formula & case & method & remark & +2/0 defect level depth below the conduction band edge (positive = below E$_C$), after any hop to a lower-energy site in each charge state [eV] \\
\hline
oxygen vacancy in amorphous In–Si–Zn–O (In:Si:Zn = 3:1:2) & 3-site average, 2 In + 2 Zn around O & HSE & a learned potential made the glass; not checked against measurements; the RPA puts such levels lower in energy; leaves out sites that trap nothing; some of its traps are shallow in r2SCAN, and may ionise in a larger cell & -0.22 \\